Calculated properties

Compound	Symmetry	Method	Result
Cs2CaTe2	Ibam	r2SCAN+rVV10	formation energy -1.49 eV/atom
trigonal CsRbTiF6	P312	DFT (r2SCAN)	electrons per atom (filled shells, Cs 5p) 6.0; band centre from the valence band top (filled shells, Cs 5p) -4.20 eV; electrons per atom (filled shells, Rb 4p) 6.0; band centre from the valence band top (filled shells, Rb 4p) -6.57 eV; electrons per atom (filled shells, Ti 3d) 1.7; band centre from the valence band top (filled shells, Ti 3d) -2.19 eV
cubic TiTaMoRu	F-43m	DFT (r2SCAN)	states at the Fermi level 0.87 per eV per atom
tetragonal Nb14MoIr	P4/mmm	DFT (r2SCAN)	volume 17.5 Å³/atom
tetragonal C8H12O8Si	P-42_1c	r2SCAN+rVV10	electrons per atom (filled shells, H 1s) 0.6; band centre from the valence band top (filled shells, H 1s) -3.92 eV; electrons per atom (filled shells, Si 3p) 0.9; band centre from the valence band top (filled shells, Si 3p) -6.16 eV; electrons per atom (filled shells, C 2p) 2.5; band centre from the valence band top (filled shells, C 2p) -4.23 eV
triclinic SnN7H16Se3	P-1	r2SCAN+rVV10	mean Bader charge (Sn) 1.25 e; mean Bader charge (N) -0.79 e; mean Bader charge (H) 0.43 e; mean Bader charge (Se) -0.88 e
rhombohedral Li8InO6	R-3	DFT (r2SCAN)	colour CIELAB (L*) 23; colour CIELAB (a*) -15; colour CIELAB (b*) -3; colour CIELAB (C*) 15
orthorhombic Ir2In3	Immm	DFT (r2SCAN)	states at the Fermi level 0.39 per eV per atom
CaMoF6	C2/m	r2SCAN+U	formation energy -3.31 eV/atom
monoclinic CaIrCl6	C2/m	r2SCAN+rVV10	electron density of states mass 10 m_e; effective density of conduction states at 300 K 8.1e+20 per cm³; distance to the next conduction band of its spin 1.82 eV; hole mass 17 m_e; hole density of states mass 9.5 m_e; effective density of valence states at 300 K 7.3e+20 per cm³
K3UNb2O9	P-3m1	r2SCAN+U	formation energy -2.95 eV/atom
orthorhombic Nd2Zn5Pb	Cmcm	DFT (r2SCAN)	nearest neighbours (Zn–Zn) 2.52 Å; nearest neighbours (Zn–Pb) 2.71 Å; nearest neighbours (Nd–Zn) 3.09 Å
monoclinic Sc4BiSbTe2	P2/m	r2SCAN+rVV10	mean Bader charge (Sc) 1.55 e; mean Bader charge (Bi) -1.60 e; mean Bader charge (Sb) -1.74 e; mean Bader charge (Te) -1.43 e
trigonal HfTiN	P3m1	DFT (r2SCAN)	electrons per atom (filled shells, Hf 5d) 2.7; band centre from the Fermi level (filled shells, Hf 5d) -2.26 eV; electrons per atom (filled shells, Ti 3d) 2.7; band centre from the Fermi level (filled shells, Ti 3d) -1.86 eV; electrons per atom (filled shells, N 2p) 4.1; band centre from the Fermi level (filled shells, N 2p) -5.22 eV
monoclinic La2BiO5	C2	DFT (r2SCAN)	electron density of states mass 1.2 m_e; effective density of conduction states at 300 K 3.4e+19 per cm³; distance to the next conduction band 2.43 eV; hole mass 5.0 m_e; hole density of states mass 6.9 m_e; effective density of valence states at 300 K 4.6e+20 per cm³
monoclinic Fe3O2F4	C2	r2SCAN+U	elastic constant (C44) 35.2 GPa; elastic constant (C55) 60.3 GPa; elastic constant (C66) 33.7 GPa; elastic constant (C15) 2.6 GPa; elastic constant (C25) 29.3 GPa; elastic constant (C35) 1.4 GPa
monoclinic Ca3Cu3Zn	C2/m	DFT (r2SCAN)	volume 21.9 Å³/atom
tetragonal Ta2Nb3Au	P4/mmm	DFT (r2SCAN)	interband ε2 (3 eV) 15; interband ε2 (5 eV) 13
AcBi2O4Br	P4/mmm	r2SCAN shifted to the HSE06 gap	refractive index at 589 nm (across c) 2.44; refractive index at 589 nm (along c) 2.23
orthorhombic TlBa2InO5	Ima2	DFT (r2SCAN)	nearest neighbours (Tl–O) 2.11 Å; nearest neighbours (In–O) 2.13 Å; nearest neighbours (Ba–O) 2.62 Å
BeVF4	Cmcm	r2SCAN+U	electron effective mass 2.80 m_e
AuBS2	C2/c	r2SCAN+rVV10 shifted to the HSE06 gap	refractive index at long wavelengths 2.42; electronic permittivity 5.88; refractive index at 589 nm 2.59; birefringence at long wavelengths 0.391; birefringence at 589 nm 0.440; onset of direct absorption at 1 per μm 2.63 eV
trigonal Cs2KNiBr6	P-3m1	hybrid DFT (HSE06)	calculated gap of one spin 3.34 eV
rhombohedral Eu3TcO6	R-3	DFT (r2SCAN)	magnetic moment 2.20 μB/atom
tetragonal BaU2Te5	I4/mcm	r2SCAN+rVV10	band centre from the valence band top (filled shells, Te 5s) -10.79 eV; electrons per atom (filled shells, Te 5p) 4.4; band centre from the valence band top (filled shells, Te 5p) -2.43 eV
monoclinic C5H12N2O	P2_1/c	r2SCAN+rVV10	nearest neighbours (H–N) 1.01 Å; nearest neighbours (C–H) 1.09 Å; nearest neighbours (C–O) 1.26 Å
rhombohedral Y3Mg2CrS8	R-3m	DFT (r2SCAN)	mean spins with what they induce (Cr) 3 μB
tetragonal Rb2HfI2Cl4	I4/mmm	r2SCAN+rVV10	field gradient Vzz (Cl) 4.46 ×10²¹ V/m²; field gradient's asymmetry (Cl) 0.17; quadrupole coupling size (Cl) 8.81 MHz; highest NQR line (Cl) 4.43 MHz
cubic BaPd4Bi12	Im-3	r2SCAN+rVV10	elastic constant (C11) 111 GPa; elastic constant (C12) 47.6 GPa; elastic constant (C44) 12.9 GPa
tetragonal VMnB4	I-4m2	DFT (r2SCAN)	calculated band gap 0.00 eV
tetragonal CoIr2Pt	P4mm	DFT (r2SCAN)	shear modulus 148 GPa; Young's modulus 379 GPa; Poisson ratio 0.28; density 19.3 g/cm³; hydrostatic bulk modulus 281 GPa; universal anisotropy index 0.43
MgRuRhGe	F-43m	DFT (r2SCAN)	bulk modulus 192 GPa